formula; symmetry; case; functional; calculated direct gap Eg,dir [eV]
beta-Ge3N4; P63/m; +1.6% uniaxial strain along [0001], other dimensions held; HSE06@PBE; 3.110